Calculated properties

Fe10MnCo (P-1); PET-OMat-S (machine-learned potential); bulk modulus B0: 154 GPa
CoNi5 (P4/mmm); PET-OMat-S (machine-learned potential); bulk modulus B0: 201 GPa
Ca3As2 (P63/mmc); GGA-PBEsol; bulk modulus B0: 38 GPa
Ag2Cu3PdSn2 (Pm); PET-OMat-S (machine-learned potential); bulk modulus B0: 95 GPa